SevenNet-l3i5+D3(BJ) (machine-learned potential) gives rhombohedral TiSHBr (R3m, no. 160) an elastic constant C44 of 10.78 GPa and a Poisson's ratio (Hill average) of 0.282.
HSE06+D3 gives tetragonal CS2 (carbon disulfide) (P42/mnm, no. 136) (+1.5% biaxial strain in the (001) plane) a calculated smallest direct gap of 4.136 eV.
DFT-r2SCAN gives rhombohedral Ag3Co3Al (R3m, no. 160) a density of states within about 0.2 eV of the Fermi level of 0.588 states/eV per atom, a spin polarisation near the Fermi level of -52.01 % and a largest spin moment on one atom of 2.057 μB.
DFT-HSE06 predicts that Hf2TaS2Se4 (P3m1) (remark: doubtful: it includes the strain energy of another functional's geometry) has an energy of formation of -1.34 eV/atom.
DFT (LDA) gives Ge2Sb2Se5 (P3m1) (remark: doubtful: it includes the strain energy of another functional's geometry) an energy relative to the P-3m1 order with 29% unlike pairs of 44.28 meV/atom.
DFT (LDA) gives orthorhombic Au6ZnGa (Fmmm, no. 69) a density of states within about 0.4 eV of the Fermi level of 0.280 states/eV per atom.
DFT-r2SCAN gives orthorhombic CaMgZn2Se4 (Imm2, no. 44) a volume of 27.6 Å³/atom.
WC predicts that VCrMnGe (F-43m) (-2.4% uniaxial strain along [110]) (remark: doubtful: differences from other cells or methods may come from unequal k-meshes, smearings or other settings) has a net moment of 0.45 μB/atom.
sX-LDA predicts that BaSc2Te4O12 (P-1) has a calculated smallest direct gap of 4.607 eV and a median energy of the optical transitions of 8.514 eV.
DFT-PBEsol predicts that stannite-type Cu2HgSnS4 (at 4 GPa) has a volume of 19.9 Å³/atom.
DFT-PBEsol gives Fe6CoPt2Mn (P4mm) a net moment of 1.78 μB/atom.
DFT-HSE06 predicts that monoclinic NiAgCu6 (P2/m, no. 10) has a density of states within about 0.2 eV of the Fermi level of 0.239 states/eV per atom.
r2SCAN+D3(BJ) predicts that OCl2 (I41/amd) (at 1 GPa) has a volume of 19.9 Å³/atom.
PBEsol+DMFT gives tetragonal MnGa2Se4 (manganese gallium selenide) (I-4, no. 82) a largest lasting moment of a d shell in the paramagnet of 4.809 μB and a largest instantaneous moment of a d shell of 4.830 μB.
DFT-r2SCAN gives monoclinic PtPd3Ge4 (Pm, no. 6) an energy of formation of -0.45 eV/atom.
DFT-HSE06 gives hexagonal BaCo2Si (P63/mmc, no. 194) (remark: doubtful) a volume of 21.9 Å³/atom.
DFT-r2SCAN gives orthorhombic MgCdTe2 (Amm2, no. 38) (+2% uniaxial strain along [010]) a volume of 35.2 Å³/atom.
HISS gives trigonal ScNb3C2P2 (P3m1, no. 156) a calculated band gap of 0.00 eV.
DFT-r2SCAN gives tetragonal Hf4NbFe5 (P4/mmm, no. 123) (spins alternating (100) planes) a density of states within about 0.4 eV of the Fermi level of 0.494 states/eV per atom and a largest spin moment on one atom of 1.330 μB.
PET-OMat-S (machine-learned potential) gives tetragonal Sc3Ir2Zn (P4/mmm, no. 123) (on the lattice of Sc3Co2Zn) an elastic constant C44 of 97.06 GPa, a Poisson's ratio (Hill average) of 0.294, a longitudinal speed of sound in a polycrystal of 5.123 km/s, a transverse speed of sound in a polycrystal of 2.767 km/s and an elastic Debye temperature of 361.7 K.
HISS gives cubic La2Ni2O7 (Fd-3m, no. 227) a mean electron mass of 0.78 m_e.
WC predicts that trigonal Mg2Zn2Se3Te (P3m1, no. 156) (remark: doubtful: it includes the strain energy of another functional's geometry) has an energy of formation of -0.80 eV/atom.
DFT-r2SCAN gives tetragonal CoNi6Sb (P4/mmm, no. 123) (+1% biaxial strain in the (110) plane, other dimensions held) a calculated band gap of 0.00 eV.
DSH predicts that orthorhombic HgS (mercury sulfide) (Pnma, no. 62) has a calculated smallest direct gap of 3.225 eV. As measured, HgS (α (cinnabar), P3121) has a band gap of 2.03 eV (298 K, direct).